First-principles data

formula & space group & case & observed & theory & remark & result \\
\hline
TaNbP4 & Cm & - & - & PET-OMat-S (machine-learned potential) & - & lowest Γ-point phonon frequency excluding acoustic modes (imaginary reported as negative) 139.2 cm^-1 \\
PTa & P-6m2, #187 & - & - & DFT (LDA) & doubtful: it includes the strain energy of another functional's geometry & formation energy -1.0 eV atom⁻¹ \\
hcp K & P63/mmc & (0001) surface, 11.7 Å film & - & DFT (PBE) & - & slab thickness between the outermost nuclei 7.617 Å \\
rock-salt AgCl & Fm-3m, #225 & point defect Va_Cl^{0}, 32-atom cell, Ag-rich & - & PET-OMat-S (machine-learned potential) & - & formation enthalpy 0.4 eV \\
R8 Si & R-3 & neutral Si vacancy (site 1 of 2), 32-atom cell, from the pure elements & - & DFT (PBE) & - & formation enthalpy 2.6 eV \\
SiTi & - & (100)-cut slab, about 11 Å thick & - & LDA+SOC & doubtful & density of electronic states g(E) within roughly 0.2 eV on either side of the Fermi level 0.652 states/eV per atom \\
Al & Fm-3m & - & a = 4.04 Å, density = 2.71 g/cm³ (fcc, 293 K) & DFT (PBE) & - & a 4.042 Å; ρ 2.713 g cm⁻³; mean distance to the closest neighbouring atom 2.858 Å; avg. distance from Al to its 12 NNs 2.858 Å \\
δ-H2Ti(111) & Fm-3m, #225 & 15.3 Å film & - & DFT (PBE) & - & density of electronic states g(E) within roughly 0.2 eV on either side of the Fermi level 0.691 states/eV per atom \\
BCoFe(110) & Fmmm, #69 & 3.6 Å film & - & MACE-MPA-0 (machine-learned potential) & - & surface energy γ 2.6 J m⁻² \\
Al4AsP3 & P-43m & - & - & DFT (PBE) & - & hole eff. mass (directional harmonic avg.) 0.313 m_0; modulus of rigidity (Hill average) 45.24 GPa; isotropic Young's modulus in the Voigt–Reuss–Hill (VRH) scheme 113.9 GPa; max. Γ phonon freq. (computed cell) 414.5 cm^-1; energy of mixing ΔE_mix (reference states: AlP and AlAs, both in space group F-43m) 6.193 meV/atom; polycrystalline Poisson's ratio ν (Hill average) 0.259 \\
Ni4InSb & P-6m2 & (11-20) surface, 8.6 Å film & - & DFT (PBE) & - & density of electronic states g(E) within roughly 0.2 eV on either side of the Fermi level 0.799 states/eV per atom \\
CuNi2Sn & Ama2, #40 & - & - & DFT (PBE) & - & formation energy -0.1 eV atom⁻¹ \\
Al2In3GaN6 & Cm & - & - & DFT (PBEsol) & - & electron effective mass m* 0.14 m_0 \\
ReSTe & I-4m2, #119 & point defect Va_Te^{0}, 24-atom cell & - & DFT (r2SCAN) & doubtful & net spin magnetisation per cell 0.445 μ_B; maximum local spin moment 0.333 μ_B \\
InGaAlPAs2 & Pm & - & - & DFT (PBEsol) & - & ρ 4.599 g cm⁻³; mean distance to the closest neighbouring atom 2.432 Å; a 7.034 Å; unit-cell edge length b 4.054 Å; cell length c 9.935 Å; β (conventional cell) 90.21 degrees \\
MnZn(110) & Pm-3m, #221 & 8.3 Å film & - & PET-OMat-S (machine-learned potential) & - & surface energy γ 1.4 J m⁻² \\
Ba3MgZn2B3O9F3 & R3 & - & - & vdW-DF-cx & doubtful: it includes the strain energy of another functional's geometry & formation energy -2.9 eV atom⁻¹ \\
α-O3Rh2 & - & - & O3Rh2 (phase not stated): formation enthalpy = -383 kJ/mol, or -0.7939 eV/atom (298 K) & r²SCAN+D3(BJ) & - & formation energy -0.9 eV atom⁻¹ \\
YSc4N5 & C2/m & - & - & DFT (PBEsol) & - & min. internuclear distance 2.183 Å \\
zinc-blende AlP(110) & F-43m, #216 & 9.7 Å film & bulk AlP (F-43m): smallest direct gap = 3.62 eV & hybrid DFT (HSE06) & - & calculated minimum direct energy gap 1.952 eV \\
B3 AlAs & - & point defect Va_As^{0}, 32-atom cell, Al-rich & - & PBE+D3(BJ) & doubtful: it includes the strain energy of another functional's geometry & formation enthalpy 3.7 eV \\
Al5Cu3Ru2 & P4/mmm, #123 & point defect Sn_Al (next to 6 Al and 8 Ru), 1 in 20 & - & vdW-DF2 & doubtful & density of electronic states g(E) within roughly 0.4 eV on either side of the Fermi level 0.286 states/eV per atom \\
CGe3Si4 & P-43m, #215 & point defect N_Ge, 1 in 12 & - & DFT (PBEsol) & - & density of electronic states g(E) within roughly 0.4 eV on either side of the Fermi level 0.163 states/eV per atom \\
B2 AlCo(110) & Pm-3m, #221 & 18.1 Å film & - & DFT (LDA) & - & density of electronic states g(E) within roughly 0.2 eV on either side of the Fermi level 0.507 states/eV per atom \\
Al5BN6 & R3, #146 & point defect Va_Al^{0} (site 2 of 3), 48-atom cell & - & DFT (PBEsol) & - & calculated widest DOS gap near the Fermi level E_F 3.376 eV; calculated gap between the highest occupied and lowest unoccupied levels 0.527 eV \\
BiSbSeTe2(010) & Cm, #8 & 4.2 Å film & - & HSE06@PBE & - & calculated minimum direct energy gap 1.786 eV \\
NbO8Sc2Ta & P2, #3 & point defect Hf_Sc (site 1 of 2), 1 in 4 & - & PBE0 & - & calculated gap between the highest occupied and lowest unoccupied levels 0.000 eV; net spin magnetisation per cell 1 μ_B; maximum local spin moment 0.369 μ_B \\
CdS3Zn2 & R3, #146 & point defect Li_Zn (site 2 of 2), 1 in 8 & - & DFT (PBEsol) & doubtful: it includes the strain energy of another functional's geometry & substitution energy E_sub 0.4 eV \\
pyrite-type OsSe2 & - & - & a = 5.945 Å (pyrite type) & DFT (r2SCAN) & - & a 5.980 Å \\
cubic perovskite O3SiSr & - & point defect Ga_Si, 1 in 8 & - & DFT (r2SCAN) & - & substitution energy E_sub 2.9 eV \\
CoNiSi4 & R-3m, #166 & - & - & DFT (PBEsol) & - & formation energy -0.6 eV atom⁻¹ \\
Al2InN5Sc2 & R3m, #160 & point defect Va_In^{0}, 40-atom cell & - & PBE0 & doubtful: the moment doesn't fit the electron count, so bands are partly filled on this k-mesh & calculated widest DOS gap near the Fermi level E_F 1.974 eV; calculated gap between the highest occupied and lowest unoccupied levels 0.000 eV; net spin magnetisation per cell 1.75 μ_B; maximum local spin moment 0.308 μ_B \\